Simulation summary

| crystal | symmetry | case | theory | remark | result |
|---|---|---|---|---|---|
| MgCd2SeTe2 | P3m1, No. 156 | - | DFT (PBEsol) | - | highest zone-center phonon frequency of the computed cell 253.9 cm-1 |
| Ag2P | Fm-3m | - | PET-MAD-S 1.6 (machine-learned potential) | - | highest zone-center phonon frequency of the computed cell 252.2 cm-1 |
| CaMg3H4N4 | P2 | - | HSE06 hybrid DFT | - | highest zone-center phonon frequency of the computed cell 3321 cm-1 |
| ZnCdSn3O8 | Cm, No. 8 | - | HSE06 hybrid DFT | - | highest zone-center phonon frequency of the computed cell 680.0 cm-1 |
| cubic BaSnO3 | - | - | rVV10 | - | highest zone-center phonon frequency of the computed cell 703.0 cm-1 |
| SrCd2AgZn | Fmm2, No. 42 | - | MACE-MPA-0 (machine-learned potential) | - | highest zone-center phonon frequency of the computed cell 153.4 cm-1 |
| Fe4Pd3Pt | C222 | - | r2SCAN meta-GGA | doubtful: the result may have an error that comes from the set-up or the analysis | highest zone-center phonon frequency of the computed cell 225.7 cm-1 |
| BaPbGa2Al2Se8 | P422 | - | optB88-vdW | - | highest zone-center phonon frequency of the computed cell 376.7 cm-1; alloy formation enthalpy from the P4/nbm parent compounds PbGaAlSe4 and BaGaAlSe4 1.731 meV atom⁻¹ |
| Mg2TeS | P-4m2, No. 115 | - | DFT (PBEsol) | - | highest zone-center phonon frequency of the computed cell 314.9 cm-1; alloy formation enthalpy from the F-43m parent compounds MgTe and MgS 46.83 meV atom⁻¹ |
| Si2N2O | Cc, No. 9 | - | r2SCAN meta-GGA | - | highest zone-center phonon frequency of the computed cell 1011 cm-1 |
| Ba2Ac2O4IBr | Amm2 | - | r2SCAN meta-GGA | - | highest zone-center phonon frequency of the computed cell 539.1 cm-1; alloy formation enthalpy from the I4mm parent compounds BaAcO2I and BaAcO2Br 3.114 meV atom⁻¹ |
| BaSrCdB2O6 | Cm | - | r2SCAN meta-GGA | - | highest zone-center phonon frequency of the computed cell 1250 cm-1; alloy formation enthalpy from the C2/m parent compounds Ba2CdB2O6 and Sr2CdB2O6 9.280 meV atom⁻¹ |
| CdGaSbS | R3m, No. 160 | - | r2SCAN meta-GGA | - | highest zone-center phonon frequency of the computed cell 303.8 cm-1 |
| LiCu2VSe3S | Cm, No. 8 | - | DFT (PBEsol) | - | highest zone-center phonon frequency of the computed cell 451.7 cm-1; alloy formation enthalpy from the P-42m parent compounds LiCu2VSe4 and LiCu2VS4 -2.086 meV atom⁻¹; modulus of rigidity (Hill average) 11.60 GPa; aggregate Young's modulus Y (VRH) 30.19 GPa; ν (Hill average) 0.301; longitudinal sound velocity vl (polycrystalline) 3.114 km/s |
| HfTiS4 | P2/m, No. 10 | - | rVV10 | - | highest zone-center phonon frequency of the computed cell 341.7 cm-1 |
| TaNb2 | Fd-3m, No. 227 | - | DFT (PBEsol) | - | highest zone-center phonon frequency of the computed cell 360.9 cm-1; ν (Hill average) 0.353; longitudinal sound velocity vl (polycrystalline) 4.979 km/s; polycrystalline shear wave velocity 2.372 km/s; θD from the mean sound velocity 302.5 K |
| CsKAuCl | R3m, No. 160 | - | r2SCAN+D4 | - | highest zone-center phonon frequency of the computed cell 132.5 cm-1 |
| ZrGeO4 | I41/amd | - | r2SCAN meta-GGA | - | highest zone-center phonon frequency of the computed cell 905.3 cm-1 |
| Rb2PdCl3Br | Amm2, No. 38 | - | HSE06 hybrid DFT | - | highest zone-center phonon frequency of the computed cell 321.7 cm-1 |
| Ta2O5 | Pmmn, No. 59 | (100) in-plane biaxial strain of +0.8% | DFT (PBEsol) | - | highest zone-center phonon frequency of the computed cell 972.9 cm-1; E_strain 2.014 meV atom⁻¹; mean in-plane stress σ∥ (positive = tensile) 2.821 GPa |
| 3C-GeC | - | - | DFT (PBEsol) | - | highest zone-center phonon frequency of the computed cell 746.8 cm-1 |
| Ba3SrNb2O9 | P-3m1, No. 164 | - | r2SCAN meta-GGA | - | highest zone-center phonon frequency of the computed cell 830.3 cm-1 |
| Na2AuCoO4 | Cm, No. 8 | (100) in-plane biaxial strain of +0.75% | DFT (PBEsol) | doubtful: it relaxed to a cell whose proportions differ from the given one's by over 8% | highest zone-center phonon frequency of the computed cell 659.5 cm-1; largest on-site spin moment 1.455 μB; E_strain 0.459 meV atom⁻¹; mean in-plane stress σ∥ (positive = tensile) 0.683 GPa |
| CsRbLi2Mg2O4 | Cm, No. 8 | - | r2SCAN meta-GGA | - | highest zone-center phonon frequency of the computed cell 597.0 cm-1; alloy formation enthalpy from the C2/m parent compounds CsLiMgO2 and RbLiMgO2 4.341 meV atom⁻¹ |